First-principles data

Ag2InGaTe4 in I-4, Ga vacancy, in the growth that favours it most by r2SCAN+rVV10 with HSE06 band edges (remark: further charges may be stable) -> formation energy with Fermi level at valence band top (charge +1) 2.04 eV, formation energy with Fermi level at valence band top (charge 0) 1.93 eV, formation energy with Fermi level at valence band top (charge -1) 2.00 eV, formation energy with Fermi level at valence band top (charge -2) 2.71 eV, formation energy with Fermi level at valence band top (charge -3) 3.39 eV
ZnBe₃Se₄ in No. 215, Zn on the Be site (Zn_Be), in the growth that favours it most by r2SCAN with HSE06 band edges -> formation energy with Fermi level at valence band top (charge 0) 0.08 eV, formation energy with Fermi level at valence band top (charge -2) 8.05 eV